Calculated properties

According to HISS, neutral Hf on the Zr site in Hf₂ZrN₄ (space group Cmcm) (42-atom cell) has a calculated maximum bandgap in the neighbourhood of the Fermi energy of 1.144 eV and a calculated E_LUMO − E_HOMO of 1.144 eV.